Computed values

[r2SCAN+rVV10 on rescaled r2SCAN geometries] orthorhombic molybdenum mononitride (Pnma), Cl bound to the Mo vacancy, Cl environment: 5 Mo + 6 N, off-lattice host N (remark: not checked against measurements; the small cell strains the interstitial, raising its energy): binding energy of interstitial Cl to the vacancy (positive if they attract, without zero-point energy) = 2.17 eV, binding energy of interstitial Cl to the vacancy (positive if they attract, with zero-point energy from r2SCAN) = 2.17 eV
[r2SCAN+rVV10 on rescaled r2SCAN geometries] hexagonal niobium nitride (P-6m2), Cl bound to the N vacancy, Cl coordinated by 6 Nb and 8 N (remark: not checked against measurements; the small cell strains the interstitial, raising its energy): binding energy of interstitial Cl to the vacancy (positive if they attract, without zero-point energy) = 8.45 eV, binding energy of interstitial Cl to the vacancy (positive if they attract, with zero-point energy from r2SCAN) = 8.45 eV